Relaxed structures from a DFT study of interstitial S at the perfect 60° dislocation in Si (Fd-3m)

They can include metastable forms and reference structures, such as a clean host or a free molecule. Learned potentials proposed many of the starting structures, and made any amorphous part.

The defect in the dipole's cell (SSi576), relaxed in r2SCAN:
577
Lattice="18.2425 -18.9558 -1.0481 21.6862 18.9558 0.6063 0 0 15.3992" pbc="T T T"
Si 25.975 0.424 -0.255
Si 23.828 -0.403 -0.205
Si 17.621 -2.762 -0.065
Si 19.823 -16.199 0.013
Si 22.108 -15.401 0.025
Si 20.048 -6.724 0.05
Si 22.259 -5.926 0.048
Si 15.473 -3.599 0.005
Si 22.102 -3.561 -0.038
Si 24.31 -2.741 -0.019
Si 15.481 -15.432 0.07
Si 15.635 -13.082 0.137
Si 22.273 -13.033 0.073
Si 17.841 -12.251 0.09
Si 24.548 -12.271 0.113
Si 17.889 -9.892 0.107
Si 24.595 -9.877 0.11
Si 20.1 -9.087 0.082
Si 13.499 -6.834 0.145
Si 26.848 -6.655 0.13
Si 15.64 -5.951 0.086
Si 11.297 -3.18 0.141
Si 13.539 -9.152 0.175
Si 26.853 -9.079 0.172
Si 29.107 -5.776 0.209
Si 29.114 -3.328 0.219
Si 11.34 -9.882 0.342
Si 10.89 -0.932 0.33
Si 31.573 -2.641 0.395
Si 9.129 -6.143 0.482
Si 38.805 -0.423 0.524
Si 32.237 -0.323 0.46
Si 34.51 0.399 0.53
Si 6.914 -6.783 0.603
Si 9.143 -3.857 0.587
Si 34.948 2.734 0.733
Si 4.994 -2.745 0.757
Si 30.791 3.843 0.893
Si 33.023 6.768 0.88
Si 5.434 -0.41 0.971
Si 7.709 0.31 1.04
Si 1.152 0.414 0.98
Si 30.808 6.129 0.999
Si 29.043 0.912 1.132
Si 8.399 2.619 1.134
Si 28.598 9.867 1.138
Si 28.635 3.161 1.32
Si 10.84 3.288 1.341
Si 10.841 5.741 1.298
Si 26.437 6.82 1.324
Si 13.099 9.042 1.331
Si 26.398 9.138 1.302
Si 24.306 13.071 1.349
Si 24.457 3.582 1.439
Si 17.675 5.911 1.429
Si 24.295 5.937 1.377
Si 13.098 6.622 1.366
Si 19.885 6.71 1.424
Si 19.838 9.073 1.401
Si 15.355 9.844 1.39
Si 22.047 9.885 1.368
Si 15.415 12.233 1.402
Si 22.099 12.242 1.396
Si 17.686 13.012 1.431
Si 24.462 15.422 1.422
Si 15.617 2.724 1.489
Si 22.306 2.749 1.524
Si 17.824 3.546 1.504
Si 17.898 15.378 1.515
Si 20.16 16.186 1.503
Si 13.969 -0.458 1.67
Si 20.535 -0.412 1.711
Si 27.178 -0.297 1.714
Si 16.106 0.387 1.654
Si 22.713 0.407 1.71
Si 18.757 -15.399 1.949
Si 18.749 -3.569 1.875
Si 25.544 -3.498 1.94
Si 14.371 -2.808 1.923
Si 20.931 -2.76 1.859
Si 16.52 -16.237 1.974
Si 18.928 -13.039 2.004
Si 21.167 -12.238 1.998
Si 21.219 -9.871 2.007
Si 16.794 -9.099 2.037
Si 23.457 -9.081 2.024
Si 16.736 -6.746 2.012
Si 23.419 -6.701 1.985
Si 18.92 -5.929 1.966
Si 25.654 -5.884 2.025
Si 12.361 -3.909 2.045
Si 27.787 -2.606 2.021
Si 14.574 -12.264 2.069
Si 14.61 -9.927 2.096
Si 27.977 -9.925 2.116
Si 12.436 -6.191 2.123
Si 30.241 -6.635 2.153
Si 10.237 -9.163 2.305
Si 32.529 -5.887 2.262
Si 32.659 -3.499 2.323
Si 31.161 0.71 2.271
Si 10.231 -6.863 2.367
Si 35.007 -2.764 2.371
Si 8.127 -2.951 2.548
Si 35.507 -0.43 2.45
Si 37.774 0.382 2.465
Si 5.868 -5.962 2.553
Si 5.941 -3.636 2.651
Si 33.952 3.612 2.673
Si 10.845 -0.899 2.775
Si 31.746 2.936 2.76
Si 34.054 5.943 2.776
Si 2.193 -0.396 2.907
Si 4.48 0.406 2.942
Si 8.568 -0.669 2.96
Si 4.952 2.743 2.998
Si 29.716 6.831 2.973
Si 29.698 9.133 3.035
Si 7.299 3.464 3.062
Si 7.419 5.855 3.095
Si 27.548 6.055 3.23
Si 9.709 6.596 3.2
Si 11.969 9.89 3.232
Si 25.309 9.941 3.22
Si 12.147 2.623 3.322
Si 27.639 3.73 3.348
Si 14.289 5.869 3.31
Si 16.523 6.683 3.348
Si 23.181 6.746 3.291
Si 16.491 9.06 3.322
Si 23.134 9.095 3.284
Si 18.727 9.854 3.332
Si 25.347 12.265 3.259
Si 21.024 13.028 3.34
Si 18.983 2.749 3.448
Si 25.549 2.809 3.382
Si 14.395 3.488 3.383
Si 21.164 3.561 3.426
Si 21.003 5.92 3.353
Si 18.786 12.221 3.352
Si 21.216 15.387 3.414
Si 23.451 16.221 3.384
Si 12.688 0.304 3.501
Si 17.21 -0.425 3.618
Si 19.37 0.402 3.601
Si 26.081 0.498 3.631
Si 23.915 -0.385 3.659
Si 15.481 -3.603 3.848
Si 22.095 -3.554 3.803
Si 17.625 -2.767 3.787
Si 24.306 -2.735 3.82
Si 19.82 -16.196 3.864
Si 15.463 -15.433 3.905
Si 22.103 -15.394 3.874
Si 22.27 -13.029 3.922
Si 17.838 -12.253 3.937
Si 20.099 -9.086 3.93
Si 20.047 -6.721 3.895
Si 15.64 -5.958 3.942
Si 22.259 -5.921 3.894
Si 11.222 -2.999 3.856
Si 15.628 -13.079 3.975
Si 24.544 -12.267 3.96
Si 17.887 -9.892 3.956
Si 24.592 -9.874 3.958
Si 26.848 -9.076 4.018
Si 13.513 -6.873 4.05
Si 26.839 -6.651 3.971
Si 29.091 -5.763 4.035
Si 29.083 -3.311 3.956
Si 13.544 -9.184 4.055
Si 11.338 -9.904 4.198
Si 31.509 -2.641 4.216
Si 32.057 -0.304 4.213
Si 9.14 -6.096 4.32
Si 34.401 0.407 4.334
Si 6.926 -6.755 4.446
Si 9.138 -3.798 4.413
Si 38.804 -0.43 4.378
Si 5.024 -2.747 4.627
Si 34.92 2.733 4.565
Si 33.015 6.743 4.738
Si 1.133 0.419 4.825
Si 30.801 3.789 4.766
Si 5.539 -0.422 4.863
Si 30.801 6.087 4.86
Si 7.882 0.289 4.978
Si 8.433 2.625 4.995
Si 28.603 9.893 4.984
Si 26.423 6.868 5.118
Si 26.395 9.176 5.122
Si 10.856 3.296 5.201
Si 10.848 5.746 5.153
Si 24.281 5.981 5.209
Si 13.1 6.63 5.214
Si 13.094 9.053 5.174
Si 15.349 9.855 5.234
Si 22.052 9.878 5.226
Si 15.398 12.248 5.241
Si 24.315 13.064 5.213
Si 15.61 2.722 5.339
Si 28.708 2.999 5.301
Si 24.413 3.64 5.263
Si 17.675 5.904 5.285
Si 19.887 6.705 5.28
Si 19.841 9.069 5.256
Si 22.105 12.237 5.254
Si 17.671 13.014 5.275
Si 17.841 15.38 5.338
Si 24.485 15.418 5.292
Si 20.124 16.184 5.338
Si 22.285 2.763 5.361
Si 17.824 3.538 5.359
Si 13.841 -0.504 5.495
Si 20.524 -0.411 5.533
Si 16.007 0.375 5.492
Si 22.679 0.417 5.512
Si 27.233 -0.298 5.615
Si 18.746 -3.573 5.725
Si 20.922 -2.757 5.7
Si 16.5 -16.234 5.817
Si 18.745 -15.403 5.798
Si 21.162 -12.242 5.85
Si 23.411 -6.705 5.834
Si 18.928 -5.931 5.817
Si 12.293 -3.739 5.81
Si 25.517 -3.506 5.773
Si 14.378 -2.811 5.763
Si 27.757 -2.634 5.772
Si 18.921 -13.043 5.854
Si 14.591 -12.278 5.925
Si 21.214 -9.873 5.857
Si 16.799 -9.097 5.888
Si 23.452 -9.085 5.873
Si 16.745 -6.743 5.863
Si 12.389 -6.064 5.939
Si 25.643 -5.889 5.871
Si 14.628 -9.952 5.957
Si 27.975 -9.917 5.964
Si 30.229 -6.617 5.989
Si 10.243 -9.144 6.146
Si 32.518 -5.871 6.104
Si 10.224 -6.841 6.207
Si 32.627 -3.479 6.164
Si 34.98 -2.758 6.211
Si 31.356 0.653 6.225
Si 35.449 -0.42 6.263
Si 37.742 0.384 6.296
Si 5.886 -5.958 6.41
Si 8.191 -2.951 6.423
Si 29.075 0.899 6.37
Si 5.989 -3.628 6.517
Si 33.993 3.619 6.537
Si 31.805 2.935 6.632
Si 34.07 5.946 6.631
Si 2.171 -0.393 6.734
Si 4.44 0.418 6.75
Si 4.951 2.749 6.839
Si 29.711 6.853 6.814
Si 8.771 -0.726 6.918
Si 7.298 3.48 6.902
Si 7.418 5.866 6.94
Si 29.704 9.152 6.876
Si 27.502 6.193 7.046
Si 9.707 6.605 7.048
Si 27.565 3.915 7.107
Si 23.144 9.088 7.144
Si 11.965 9.903 7.074
Si 25.329 9.912 7.084
Si 25.367 12.249 7.117
Si 12.151 2.592 7.181
Si 25.511 2.892 7.179
Si 14.392 3.48 7.236
Si 14.284 5.865 7.16
Si 21.013 5.918 7.208
Si 16.518 6.683 7.196
Si 23.196 6.736 7.16
Si 16.484 9.063 7.165
Si 18.721 9.855 7.179
Si 18.776 12.223 7.195
Si 21.014 13.026 7.185
Si 21.187 15.387 7.249
Si 23.423 16.225 7.22
Si 25.861 0.576 7.336
Si 18.991 2.747 7.303
Si 21.174 3.559 7.286
Si 17.215 -0.42 7.44
Si 12.752 0.278 7.425
Si 19.389 0.401 7.441
Si 23.781 -0.383 7.472
Si 22.077 -3.555 7.644
Si 17.624 -2.762 7.636
Si 24.271 -2.724 7.647
Si 19.819 -16.2 7.712
Si 22.105 -15.402 7.724
Si 22.259 -5.92 7.746
Si 15.476 -3.598 7.706
Si 29.044 -3.321 7.709
Si 15.473 -15.436 7.77
Si 15.632 -13.084 7.836
Si 22.271 -13.034 7.772
Si 17.839 -12.252 7.79
Si 24.545 -12.271 7.812
Si 17.888 -9.892 7.807
Si 24.59 -9.877 7.809
Si 20.1 -9.085 7.782
Si 13.501 -6.834 7.845
Si 20.048 -6.722 7.75
Si 26.831 -6.652 7.818
Si 15.641 -5.951 7.787
Si 11.301 -3.179 7.843
Si 13.541 -9.152 7.875
Si 26.845 -9.077 7.869
Si 29.075 -5.764 7.877
Si 11.342 -9.882 8.043
Si 10.893 -0.932 8.032
Si 31.493 -2.637 8.085
Si 9.131 -6.142 8.183
Si 38.793 -0.425 8.218
Si 32.196 -0.33 8.157
Si 34.48 0.392 8.229
Si 6.916 -6.783 8.305
Si 9.147 -3.857 8.289
Si 34.938 2.728 8.432
Si 4.995 -2.746 8.457
Si 30.793 3.839 8.594
Si 33.025 6.768 8.58
Si 5.437 -0.41 8.671
Si 7.711 0.31 8.739
Si 1.144 0.412 8.677
Si 30.812 6.125 8.699
Si 29.01 0.937 8.807
Si 8.4 2.62 8.834
Si 28.599 9.867 8.84
Si 28.628 3.181 9.01
Si 10.841 3.289 9.041
Si 10.841 5.743 8.997
Si 26.438 6.822 9.029
Si 13.091 9.056 9.017
Si 26.399 9.139 9.006
Si 24.306 13.069 9.05
Si 17.677 5.91 9.131
Si 24.293 5.946 9.086
Si 13.095 6.631 9.06
Si 19.888 6.709 9.127
Si 19.839 9.072 9.102
Si 15.347 9.859 9.079
Si 22.049 9.88 9.075
Si 22.1 12.238 9.098
Si 15.396 12.253 9.08
Si 17.669 13.02 9.12
Si 24.463 15.42 9.121
Si 27.009 -0.121 9.236
Si 15.621 2.723 9.192
Si 22.302 2.755 9.226
Si 17.828 3.545 9.208
Si 24.449 3.595 9.154
Si 17.832 15.389 9.179
Si 20.119 16.188 9.185
Si 27.526 -2.408 9.258
Si 13.974 -0.458 9.373
Si 20.531 -0.411 9.413
Si 16.112 0.387 9.358
Si 22.704 0.413 9.411
Si 18.754 -15.399 9.648
Si 18.755 -3.568 9.578
Si 25.453 -3.489 9.621
Si 14.375 -2.809 9.626
Si 20.938 -2.758 9.564
Si 16.516 -16.238 9.672
Si 18.928 -13.038 9.703
Si 21.167 -12.236 9.698
Si 21.22 -9.868 9.707
Si 16.794 -9.1 9.738
Si 23.459 -9.076 9.724
Si 16.737 -6.746 9.712
Si 23.424 -6.694 9.687
Si 18.921 -5.929 9.667
Si 25.662 -5.873 9.725
Si 12.364 -3.909 9.747
Si 14.571 -12.267 9.769
Si 14.61 -9.929 9.797
Si 27.976 -9.919 9.812
Si 30.242 -6.619 9.827
Si 12.436 -6.191 9.823
Si 10.237 -9.165 10.006
Si 32.531 -5.885 9.956
Si 32.63 -3.502 10.025
Si 31.126 0.683 9.984
Si 10.231 -6.865 10.068
Si 34.983 -2.763 10.065
Si 35.494 -0.432 10.146
Si 8.127 -2.951 10.248
Si 37.766 0.381 10.16
Si 5.867 -5.962 10.252
Si 5.941 -3.636 10.35
Si 33.942 3.603 10.374
Si 10.847 -0.899 10.476
Si 31.738 2.911 10.462
Si 34.051 5.936 10.476
Si 2.19 -0.396 10.601
Si 4.479 0.406 10.639
S 29.031 -1.897 10.699
Si 8.569 -0.669 10.66
Si 4.952 2.744 10.696
Si 29.716 6.825 10.673
Si 29.698 9.128 10.735
Si 7.299 3.466 10.761
Si 7.42 5.857 10.794
Si 27.549 6.047 10.934
Si 9.709 6.6 10.898
Si 11.966 9.902 10.919
Si 25.31 9.938 10.924
Si 12.148 2.624 11.021
Si 14.287 5.875 11.005
Si 16.521 6.69 11.044
Si 23.189 6.733 11.011
Si 16.485 9.069 11.013
Si 23.137 9.086 10.993
Si 18.724 9.859 11.027
Si 18.779 12.227 11.041
Si 25.347 12.263 10.96
Si 21.018 13.03 11.034
Si 25.558 2.787 11.089
Si 14.395 3.493 11.081
Si 21.171 3.56 11.136
Si 27.643 3.721 11.052
Si 21.006 5.918 11.057
Si 21.197 15.39 11.095
Si 23.439 16.221 11.074
Si 12.689 0.305 11.201
Si 18.99 2.748 11.154
Si 17.219 -0.425 11.325
Si 19.381 0.401 11.312
Si 26.084 0.468 11.326
Si 23.911 -0.38 11.364
Si 22.105 -3.554 11.517
Si 17.633 -2.767 11.493
Si 19.821 -16.195 11.561
Si 15.463 -15.433 11.605
Si 22.104 -15.393 11.572
Si 22.272 -13.027 11.621
Si 17.839 -12.252 11.637
Si 20.101 -9.085 11.63
Si 20.05 -6.72 11.596
Si 15.64 -5.958 11.642
Si 22.264 -5.921 11.598
Si 15.487 -3.603 11.551
Si 11.221 -3 11.556
Si 24.315 -2.726 11.553
Si 15.629 -13.079 11.674
Si 24.547 -12.264 11.659
Si 17.888 -9.892 11.655
Si 24.597 -9.87 11.657
Si 26.855 -9.07 11.718
Si 13.513 -6.875 11.75
Si 26.852 -6.64 11.679
Si 13.543 -9.185 11.754
Si 29.139 -5.824 11.764
Si 11.337 -9.908 11.897
Si 32.075 -0.319 11.934
Si 9.138 -6.097 12.02
Si 34.409 0.404 12.042
Si 6.925 -6.757 12.145
Si 9.137 -3.799 12.112
Si 29.4 -3.449 12.116
Si 31.712 -2.7 12.076
Si 38.806 -0.428 12.071
Si 5.019 -2.747 12.323
Si 34.921 2.731 12.266
Si 33.013 6.739 12.437
Si 1.134 0.42 12.52
Si 30.8 3.778 12.467
Si 5.537 -0.422 12.56
Si 30.799 6.078 12.56
Si 7.88 0.289 12.676
Si 8.432 2.626 12.694
Si 28.601 9.89 12.683
Si 26.425 6.859 12.823
Si 26.395 9.169 12.824
Si 10.855 3.298 12.899
Si 10.848 5.748 12.85
Si 24.297 5.942 12.925
Si 13.098 6.636 12.91
Si 13.093 9.061 12.869
Si 15.35 9.856 12.932
Si 22.049 9.88 12.925
Si 15.404 12.247 12.937
Si 22.101 12.241 12.949
Si 24.311 13.066 12.911
Si 15.609 2.724 13.038
Si 28.714 2.975 13.006
Si 24.449 3.585 13.002
Si 17.673 5.907 12.982
Si 19.886 6.707 12.979
Si 19.838 9.072 12.953
Si 17.676 13.014 12.971
Si 17.849 15.38 13.026
Si 24.477 15.42 12.984
Si 20.127 16.186 13.029
Si 22.3 2.756 13.071
Si 17.824 3.539 13.058
Si 13.841 -0.504 13.195
Si 20.545 -0.414 13.247
Si 16.007 0.375 13.192
Si 22.707 0.412 13.236
Si 27.283 -0.368 13.326
Si 18.756 -3.573 13.431
Si 20.937 -2.761 13.416
Si 16.507 -16.231 13.516
Si 18.75 -15.402 13.497
Si 21.164 -12.242 13.549
Si 23.416 -6.71 13.536
Si 18.929 -5.931 13.517
Si 12.291 -3.741 13.509
Si 25.548 -3.525 13.508
Si 14.377 -2.812 13.462
Si 18.924 -13.042 13.554
Si 14.593 -12.277 13.625
Si 21.216 -9.874 13.557
Si 16.8 -9.097 13.588
Si 23.455 -9.088 13.574
Si 16.746 -6.742 13.562
Si 12.387 -6.066 13.638
Si 25.652 -5.902 13.582
Si 14.629 -9.951 13.656
Si 27.981 -9.916 13.665
Si 30.264 -6.646 13.724
Si 27.805 -2.69 13.685
Si 10.24 -9.147 13.845
Si 32.559 -5.892 13.826
Si 10.222 -6.844 13.906
Si 31.378 0.654 13.937
Si 32.804 -3.513 13.958
Si 35.089 -2.763 13.952
Si 35.48 -0.415 13.967
Si 37.762 0.387 13.997
Si 5.884 -5.958 14.107
Si 8.186 -2.951 14.121
Si 29.094 0.872 14.081
Si 5.984 -3.628 14.213
Si 33.998 3.621 14.238
Si 31.81 2.938 14.337
Si 34.072 5.948 14.331
Si 2.17 -0.391 14.431
Si 4.44 0.418 14.448
Si 4.951 2.749 14.537
Si 29.707 6.846 14.511
Si 8.767 -0.727 14.617
Si 7.299 3.481 14.601
Si 7.419 5.868 14.639
Si 29.701 9.147 14.575
Si 27.502 6.171 14.748
Si 9.71 6.605 14.747
Si 27.572 3.888 14.814
Si 23.143 9.086 14.84
Si 11.98 9.885 14.791
Si 25.327 9.913 14.782
Si 25.364 12.25 14.815
Si 12.148 2.593 14.878
Si 25.563 2.782 14.922
Si 14.389 3.482 14.932
Si 14.282 5.867 14.857
Si 21.014 5.916 14.906
Si 16.516 6.684 14.894
Si 23.199 6.732 14.855
Si 16.484 9.062 14.864
Si 18.72 9.856 14.877
Si 18.778 12.223 14.894
Si 21.014 13.03 14.883
Si 21.191 15.389 14.945
Si 23.425 16.227 14.916
Si 18.993 2.747 15.002
Si 21.176 3.556 14.986
Si 17.216 -0.42 15.139
Si 12.748 0.278 15.122
Si 19.391 0.4 15.142
